Computed values

We ran DFT-PBE on Ni$_{5}$Ce in No. 191 and found that its calculated band-gap energy is 0.00 eV. Experiment gives Ni5Ce (P6/mmm) a band gap of 0 eV (a metal, no gap).
When FeCrSiO5 in C2/c is calculated with PBE+U, the calculated band-gap energy is 1.90 eV.
When AlTaO$_{4}$ (aluminum tantalate) in No. 12 is calculated with DFT-HSE06, the calculated band-gap energy is 5.75 eV.
We ran DFT-HSE06 on Sn$_{2}$ZnCl$_{6}$ in No. 14 and found that its calculated band-gap energy is 4.07 eV.
When Dion–Jacobson layered perovskite Ta$_{2}$LaCsO$_{7}$ is calculated with r²SCAN+rVV10, the calculated band-gap energy is 2.82 eV.
When MgFe$_{2}$O$_{4}$ (magnesium ferrite) in No. 166 is calculated with DFT-r2SCAN, the calculated band-gap energy is 0.74 eV.
When BiLuCl$_{3}$F$_{3}$ in No. 174 is calculated with DFT-HSE06, the calculated band-gap energy is 4.67 eV.
When K4HgO3 in C2/m is calculated with DD-r²SCANH with spin-orbit coupling, the calculated band-gap energy is 3.79 eV.
We ran DFT-HSE06 on Cu$_{2}$YBS$_{4}$ in No. 121 and found that its calculated band-gap energy is 0.87 eV.
When Mg3WN4 in P-43m is calculated with DFT-r2SCAN, the calculated band-gap energy is 3.19 eV.
We ran PBE0 on Tl$_{3}$AlF$_{6}$ (thallium hexafluoroaluminate) in No. 12 and found that its calculated band-gap energy is 5.73 eV.
We ran DD-r²SCANH on rutile MgF2 in P42/mnm and found that its calculated band-gap energy is 13.74 eV. When it is measured, the band gap is 12.0 eV.